Q: What does BEEF-vdW give for PtTiS₂Se₂ (#164) (6 GPa)?
A: The lowest optical phonon at the zone centre (negative if imaginary) is 49.58 cm⁻¹.

Q: What does DFT-PBEsol give for intermetallic MnFe₂Pt (#166) (remark: not the ground state)?
A: The lowest optical phonon at the zone centre (negative if imaginary) is 76.47 cm⁻¹.

Q: What does DFT-HSE06 give for BiK₂OF₅ (#107)?
A: The lowest optical phonon at the zone centre (negative if imaginary) is -51.22 cm⁻¹.

Q: What does DFT-PBEsol give for aluminum antimonate (#13)?
A: The lowest optical phonon at the zone centre (negative if imaginary) is 172.5 cm⁻¹, the mean electronic relative permittivity is 4.188 and the long-wavelength refractive index (mean over directions) is 2.046.

Task: estimate the DFT-r2SCAN result for RhAsSe (#198) (+0.75% (111) biaxial strain).
Answer: lowest optical phonon at the zone centre (negative if imaginary) 127.3 cm⁻¹, mean electronic relative permittivity 18.95 and long-wavelength refractive index (mean over directions) 4.354

Q: What does DFT-HSE06 give for intermetallic SrPtAl₃ (#107)?
A: The lowest optical phonon at the zone centre (negative if imaginary) is 95.47 cm⁻¹.

Task: estimate the PET-OMAD-S (machine-learned potential) result for hafnium(IV) nitride (#166).
Answer: lowest optical phonon at the zone centre (negative if imaginary) 63.78 cm⁻¹

Q: What does MACE-MPA-0 (machine-learned potential) give for intermetallic TiFeIrZn (#216)?
A: The lowest optical phonon at the zone centre (negative if imaginary) is 169.4 cm⁻¹.

Task: estimate the DFT-r2SCAN result for the iron nickel fluoride FeNiF₆ (#148) (remark: doubtful: the run may have ended in a false, metastable or unconverged electronic or spin state).
Answer: lowest optical phonon at the zone centre (negative if imaginary) -500.2 cm⁻¹

Task: estimate the DFT-r2SCAN result for intermetallic ScPt₂Zn (#139) (-1.5% uniaxial deformation along [100]).
Answer: lowest optical phonon at the zone centre (negative if imaginary) 100.9 cm⁻¹

Task: estimate the DFT-PBEsol result for intermetallic Ta₂AlCo₅ (#21) (+2.4% [100] uniaxial strain, lateral dimensions fixed).
Answer: lowest optical phonon at the zone centre (negative if imaginary) 83.10 cm⁻¹

Q: What does GAM give for chalcopyrite cadmium germanium arsenide (-3% uniaxial deformation along [110])?
A: The lowest optical phonon at the zone centre (negative if imaginary) is 46.72 cm⁻¹.

Task: estimate the DFT-HSE06 result for ordered Cd₀.₂Hg₀.₄Zn₀.₄S (#119) (cell parameters taken from CdHg₂Zn₂Se₅).
Answer: lowest optical phonon at the zone centre (negative if imaginary) 24.11 cm⁻¹

Task: estimate the DFT-HSE06 result for the lithium nickel phosphide LiNi₂P₂ (#139) (under biaxial strain of +4.5% in the (001) plane, other dimensions fixed).
Answer: lowest optical phonon at the zone centre (negative if imaginary) 121.2 cm⁻¹

Task: estimate the DFT-r2SCAN result for the yttrium rhodium hydride YRhH₆ (#166).
Answer: lowest optical phonon at the zone centre (negative if imaginary) 77.56 cm⁻¹

Task: estimate the DFT-HSE06 result for ordered Zn₀.₂Cd₀.₈S₀.₄Se₀.₆ (#160) (+1% (0001) biaxial strain).
Answer: lowest optical phonon at the zone centre (negative if imaginary) 27.69 cm⁻¹